Computed values

CF3C(O)CCO adsorbed on Rh(100) was studied in rev-vdW-DF2, where its d$_{min}$(C–Rh), adsorbate C to surface Rh equals 1.99 Å, its d$_{min}$(O–Rh), adsorbate O to surface Rh equals 2.13 Å, its longest O–C bond in the adsorbed species equals 1.36 Å, its d$_{max}$(C-C) within the adsorbate equals 1.53 Å and its C–F bond length in the adsorbate equals 1.35 Å.